Simulation summary

MACE-MPA-0+D3(BJ) (machine-learned potential) gives Ga3Al3NP5 (space group #8) (+1% uniaxial strain along [010]) an energy relative to the unstrained cell of 0.642 meV/atom and a uniaxial stress, positive in tension of 1.099 GPa.
PBE+D3(BJ) gives ordered In0.25Ga0.75Te (space group #156) (-2% biaxial strain in the (0001) plane) an energy relative to the unstrained cell of 6.652 meV/atom and a mean in-plane stress, positive in tension of -1.723 GPa.
MACE-MPA-0 (machine-learned potential) predicts that ordered In0.5Al0.5P (space group #115) (-1% uniaxial strain along [001]) has an energy relative to the unstrained cell of 0.517 meV/atom and a uniaxial stress, positive in tension of -0.703 GPa.
AM05 gives an ultrathin sheet of indium monosulfide (-1.2% uniaxial strain along a shortest lattice vector) an energy relative to the unstrained cell of 1.436 meV/atom and a uniaxial stress, positive in tension of -0.695 N/m.
Stillinger-Weber (force field) gives CdZnSeS (space group Pmm2) (-2% biaxial strain in the (001) plane) an energy relative to the unstrained cell of 6.516 meV/atom and a mean in-plane stress, positive in tension of -2.205 GPa.
optB88-vdW gives SnPtS3Se (space group #156) (+1.6% biaxial strain in the (0001) plane, other dimensions held) an energy relative to the unstrained cell of 6.452 meV/atom and a mean in-plane stress, positive in tension of 2.786 GPa.
r2SCAN meta-GGA gives InScAl2O6 (space group #14) (+0.5% biaxial strain in the (001) plane) an energy relative to the unstrained cell of 0.493 meV/atom and a mean in-plane stress, positive in tension of 1.439 GPa.
DFT (PBEsol) gives TiMoN2 (space group #25) (+1% biaxial strain in the (100) plane) an energy relative to the unstrained cell of 4.303 meV/atom and a mean in-plane stress, positive in tension of 7.315 GPa.
MACE-MPA-0 (machine-learned potential) predicts that PtPdSi2 (space group #31) (+2.4% biaxial strain in the (100) plane) has an energy relative to the unstrained cell of 10.32 meV/atom and a mean in-plane stress, positive in tension of 4.510 GPa.
MACE-MPA-0 (machine-learned potential) gives TaTi2C2Si (space group #156) (+1.5% shear strain between [1-100] and [11-20]) an energy relative to the unstrained cell of 1.172 meV/atom and a shear stress of 2.041 GPa.
SevenNet-0 (machine-learned potential) predicts that MnAs2O6 (space group P-31m) (-1.6% uniaxial strain along [11-20]) has an energy relative to the unstrained cell of 1.906 meV/atom and a uniaxial stress, positive in tension of -3.491 GPa.
MACE-MPA-0 (machine-learned potential) gives VMnZn6 (space group P4/mmm) (-1.6% biaxial strain in the (001) plane) an energy relative to the unstrained cell of 3.210 meV/atom and a mean in-plane stress, positive in tension of -2.369 GPa.
r2SCAN meta-GGA predicts that CaNb2O6 (space group P42/mnm) (-3.6% biaxial strain in the (001) plane, other dimensions held) (remark: doubtful) has an energy relative to the unstrained cell of 45.49 meV/atom.
rigid-ion Morse (force field) predicts that ordered Mg0.25Zn0.75O (space group #8) (+5.4% shear strain between [010] and [100]) has an energy relative to the unstrained cell of 4.292 meV/atom and a shear stress of 2.179 GPa.
r2SCAN meta-GGA gives ordered Ba0.5Ca0.5TiO3 (space group #225) (-1.5% biaxial strain in the (111) plane) an energy relative to the unstrained cell of 6.856 meV/atom and a mean in-plane stress, positive in tension of -6.161 GPa.
MACE-MPA-0 (machine-learned potential) gives FeMoPBi (space group P3m1) (+3.38% shear strain between [0001] and [1-100]) an energy relative to the unstrained cell of 1.714 meV/atom and a shear stress of 0.861 GPa.
PBE+D3(BJ) gives zirconium disulfide (space group #164) (-0.75% biaxial strain in the (0001) plane) an energy relative to the unstrained cell of 1.327 meV/atom and a mean in-plane stress, positive in tension of -1.240 GPa.
SevenNet-0 (machine-learned potential) gives α-cristobalite gallium phosphate (-1.6% uniaxial strain along [010]) an energy relative to the unstrained cell of 0.431 meV/atom and a uniaxial stress, positive in tension of -0.549 GPa.
Tersoff (force field) predicts that gallium nitride (+3% biaxial strain in the (11-20) plane, other dimensions held) has an energy relative to the unstrained cell of 28.87 meV/atom and a mean in-plane stress, positive in tension of 12.70 GPa.
PET-OMAD-S (machine-learned potential) gives MgZn5S4Te2 (space group P3m1) (+4.5% biaxial strain in the (0001) plane, other dimensions held) an energy relative to the unstrained cell of 34.67 meV/atom and a mean in-plane stress, positive in tension of 4.933 GPa.
MACE-MPA-0+D3(BJ) (machine-learned potential) gives SrTiGeO5 (space group P21/c) (+2.4% biaxial strain in the (001) plane, other dimensions held) an energy relative to the unstrained cell of 12.85 meV/atom and a mean in-plane stress, positive in tension of 6.265 GPa.
non-SCC DFTB (tight binding) predicts that silica (space group #15) (-2.25% biaxial strain in the (001) plane, other dimensions held) has an energy relative to the unstrained cell of 4.060 meV/atom and a mean in-plane stress, positive in tension of -2.091 GPa.
GFN1-xTB (tight binding) predicts that GeSi5N8 (space group Pm) (+0.5% biaxial strain in the (010) plane) has an energy relative to the unstrained cell of 0.690 meV/atom and a mean in-plane stress, positive in tension of 1.901 GPa.
PET-MAD-S 1.6 (machine-learned potential) gives NbTi3O8 (space group #12) (+2.4% biaxial strain in the (001) plane, other dimensions held) an energy relative to the unstrained cell of 18.51 meV/atom and a mean in-plane stress, positive in tension of 10.96 GPa.